Computed values

Q: What does PET-MAD-S 1.6 (machine-learned potential) give for TaRh2Zn [I4/mmm]?
A: The lowest ω_opt(Γ) (< 0 if imaginary) is 144.0 cm⁻¹.

Task: estimate the PET-OMat-S (machine-learned potential) result for Rh4TiHf5 [P4/mmm].
Answer: lowest ω_opt(Γ) (< 0 if imaginary) 40.61 cm⁻¹

Q: What does PET-OMat-S (machine-learned potential) give for Au4PtSc5 [P4/mmm]?
A: The lowest ω_opt(Γ) (< 0 if imaginary) is 35.78 cm⁻¹.

Task: estimate the PET-MAD-S 1.6 (machine-learned potential) result for BiCa4Te2I [I4/mmm].
Answer: lowest ω_opt(Γ) (< 0 if imaginary) 50.91 cm⁻¹

Task: estimate the rVV10 result for CrSeI [P21/m].
Answer: lowest ω_opt(Γ) (< 0 if imaginary) 80.21 cm⁻¹

Q: What does PET-OMat-S (machine-learned potential) give for CuNiScMg [F-43m]?
A: The lowest ω_opt(Γ) (< 0 if imaginary) is 100.0 cm⁻¹.

Q: What does rVV10 give for SnZrSe4 [Imm2]?
A: The lowest ω_opt(Γ) (< 0 if imaginary) is 46.67 cm⁻¹.

Q: What does PET-MAD-S 1.6 (machine-learned potential) give for NaPoSe2 [I41/amd]?
A: The lowest ω_opt(Γ) (< 0 if imaginary) is 54.05 cm⁻¹.

Q: What does MACE-MPA-0 (machine-learned potential) give for RuNbO4 [P-421m]?
A: The lowest ω_opt(Γ) (< 0 if imaginary) is 104.9 cm⁻¹.

Q: What does GGA-PBEsol give for Ni3Pd2Co2 [Imm2]?
A: The lowest ω_opt(Γ) (< 0 if imaginary) is 79.88 cm⁻¹.

Q: What does PET-OMat-S+D3(BJ) (machine-learned potential) give for Ga2TeSe [Pnma]?
A: The lowest ω_opt(Γ) (< 0 if imaginary) is 16.82 cm⁻¹.

Q: What does GGA-PBEsol give for MoZnInF6 [P312]?
A: The lowest ω_opt(Γ) (< 0 if imaginary) is 57.83 cm⁻¹.

Q: What does PET-OMat-S (machine-learned potential) give for Al4AgLaGe2 [R-3m]?
A: The lowest ω_opt(Γ) (< 0 if imaginary) is 36.71 cm⁻¹.

Q: What does MACE-MPA-0 (machine-learned potential) give for Sn2HfGeO8 [Cmmm]?
A: The lowest ω_opt(Γ) (< 0 if imaginary) is 110.9 cm⁻¹.

Task: estimate the PET-OMat-S (machine-learned potential) result for MoRh2Co [I4/mmm].
Answer: lowest ω_opt(Γ) (< 0 if imaginary) 141.0 cm⁻¹

Task: estimate the rVV10 result for HgGaTeI [P3m1].
Answer: lowest ω_opt(Γ) (< 0 if imaginary) 26.54 cm⁻¹